Simulation summary

| Compound | Space group | Method | Result | measured |
|---|---|---|---|---|
| AsI2LaMg | P2/m, No. 10 | r2SCAN+rVV10 | density 4.85 g/cm³; energy above competing phases 82 meV/atom; cohesive energy 3.79 eV/atom | - |
| Ba2CuInH4 | Amm2 | DFT (r2SCAN) | density 4.99 g/cm³; energy above competing phases 108 meV/atom; cohesive energy 2.87 eV/atom; states at Fermi level 0.20 per eV per atom | - |
| KLuO2 | R-3m, No. 166 | DFT (r2SCAN) | density 6.72 g/cm³; energy above competing phases -166 meV/atom; cohesive energy 5.73 eV/atom | - |
| CsTi2As2H | P4/mmm | DFT (PBEsol) | density 4.98 g/cm³; states at Fermi level 0.53 per eV per atom | - |
| LiO6SbTi2 | R3, No. 146 | DFT (r2SCAN) | density 4.63 g/cm³; cohesive energy 5.67 eV/atom | - |
| barium thiocyanate | C2/m, No. 12 | DFT (r2SCAN) | density 2.66 g/cm³; cohesive energy 5.24 eV/atom | - |
| Ag3GeTe4 | I-42m, No. 121 | DFT (r2SCAN) | density 6.04 g/cm³; energy above competing phases 3 meV/atom; cohesive energy 2.78 eV/atom; states at Fermi level 0.63 per eV per atom | - |
| Cu3In3Se4Br4 | P-4 | DFT (r2SCAN) | density 5.00 g/cm³; energy above competing phases 25 meV/atom; cohesive energy 3.10 eV/atom | - |
| B6CrTa2 | P6/mmm, No. 191 | DFT (PBEsol) | density 10.27 g/cm³; states at Fermi level 0.30 per eV per atom | - |
| InBF4 | P213 | DFT (r2SCAN) | density 3.30 g/cm³; energy above competing phases 18 meV/atom; cohesive energy 4.73 eV/atom | - |
| PdGeSe | P213 | DFT (r2SCAN) | density 7.62 g/cm³; energy above competing phases 32 meV/atom; cohesive energy 3.91 eV/atom | - |
| thallium niobate | Fd-3m, No. 227 | DFT (r2SCAN) | density 7.55 g/cm³; energy above competing phases 6 meV/atom; cohesive energy 5.73 eV/atom | - |
| calcium disilicide | P63/mmc, No. 194 | r2SCAN+rVV10 | density 2.57 g/cm³; cohesive energy 4.32 eV/atom; states at Fermi level 0.334 per eV per atom | CaSi2 (R-3m): density 2.5 g/cm³ (298 K) |
| rhenium ditelluride | P-1, No. 2 | rev-vdW-DF2 | density 9.52 g/cm³ | ReTe2 (orthorhombic, Pbca): density 9.712 g/cm³ (X-ray density) |
| zirconium silicon telluride | P4/nmm, No. 129 | r2SCAN+rVV10 | density 6.12 g/cm³; energy above competing phases -46 meV/atom; cohesive energy 5.35 eV/atom; states at Fermi level 0.21 per eV per atom | density 6.309 g/cm³ (tetragonal, X-ray density from lattice parameters) |
| BaPtS2 | Cmcm, No. 63 | r2SCAN+rVV10 | density 6.47 g/cm³; energy above competing phases 76 meV/atom; cohesive energy 5.04 eV/atom | - |